{"formula": "Sr2AlNbO6", "sg": "Fm-3m", "case": "Sb substituting for Nb, 1 in 4", "xc": "WC", "remark": "doubtful: it includes the strain energy of another functional's geometry", "substitution energy [eV]": 6.09}
{"formula": "cubic Bi1 Gd1", "sg": "Fm3̄m, cubic", "xc": "HSE06 hybrid DFT", "remark": "doubtful", "near-E_F spin polarization [%]": 28.17}
{"formula": "Sr2CaNAs", "sg": "Imma", "case": "C substituting for As, 1 in 6", "xc": "HSE06 hybrid DFT", "calculated maximum gap around the Fermi energy [eV]": 1.101, "calculated ε(lowest unoccupied) − ε(highest occupied) [eV]": 1.101, "net μ_spin per cell [μ_B]": 1, "highest spin magnetic moment among all atomic sites [μ_B]": 0.738}
{"formula": "Cr", "sg": "Pm-3n", "case": "(001) surface, 12.9 Å film", "experiment": "Cr (phase not stated): mean surface energy 2.3 J/m² (at melting point)", "xc": "MACE-MPA-0 (machine-learned potential)", "surface formation energy [J/m2]": 3.06}